DFT results

1. AlCuHg2S4 (I-4): DFT (r2SCAN) max. longitudinal piezo coefficient e 0.58 C/m², largest longitudinal piezoelectric modulus d 8.8 pC/N, maximum shear piezoelectric coefficient d 16.5 pC/N, hydrostatic piezoelectric strain coefficient (magnitude) 0.0 pC/N, highest longitudinal piezoelectric coefficient g 57.9 mV m/N, largest electromechanical coupling k_t² 2.0 %
2. GeNiO4Zn (P4122), calculated at 600 K: r2SCAN+U cubic force at classical thermal amplitudes (% of harmonic) 20, Γ_4ph as a percentage of Γ_total for heat-carrying phonons 6, Wigner coherence term as a percentage of total κ_L 8
3. B2CoO6Sn (R-3): r2SCAN+U (remark: without LO-TO splitting) highest-frequency Γ mode without LO–TO splitting 1242 cm-1
4. Ba2OSb2Zn2 (P63/mmc), calculated at 600 K: r2SCAN+rVV10 lattice contribution to the thermal conductivity along a within one grain of size 100 nm 1.5 W m⁻¹ K⁻¹, phonon thermal conductivity in the b direction inside one 100 nm grain 1.5 W m⁻¹ K⁻¹, lattice thermal conductivity κ_L of an individual 100 nm crystallite along the c axis 1.1 W m⁻¹ K⁻¹
5. AsBSi2 (I-42d): r2SCAN with spin–orbit coupling (remark: The undoped crystal's own electrons and holes change the coefficient by 10 μV/K or more up to 10¹⁸ per cm³ at 300 K, up to 10¹⁹ at 600 K and up to 10²⁰ at 900 K, and the second set's often at heavier doping and lower temperature too. Those values hang on the gap, and on giving electrons and holes the same relaxation time. r2SCAN usually makes a gap too narrow. HSE06 gives these bands a gap of 0.58 eV) S (undoped, 300 K) -71 uV/K, S (undoped, 600 K) -27 uV/K, S (undoped, 900 K) -2 uV/K
6. Fe2RbSe3 (Cmcm), calculated at 600 K: r2SCAN+rVV10 median velocity of phonons carrying heat along the best-conducting direction 1.2 km s⁻¹, median lifetime of the phonons responsible for heat conduction along the easiest heat-flow direction 1.4 ps
7. SrCaCr2O8 (I-4m2): DFT (r2SCAN) (remark: signs depend on the cell's orientation) piezoelectric tensor component e15 0.11 C/m², piezoelectric tensor component e31 0.04 C/m²
8. SrSnS2 (P21/c): HSE06 with spin–orbit coupling ratio of electrical conductivity to relaxation time at 900 K without doping 8.9e-05 ×10¹⁸ per Ω m s